Simulation summary

BaHg₅Te (space group P4/nmm, No. 129) by r2SCAN+rVV10 => spin polarization P of the electric current (P < 0 for minority spin) 0.0 %, rms electron velocity at the Fermi level 6.00 10⁵ m/s, smallest principal value of the plasma frequency tensor 2.42 eV, ρ × λ 52.7 10⁻¹⁶ Ω m², ρ0λ along the optimal transport axis 47.4 10⁻¹⁶ Ω m², resistivity–mean free path product along the least favorable axis 55.8 10⁻¹⁶ Ω m²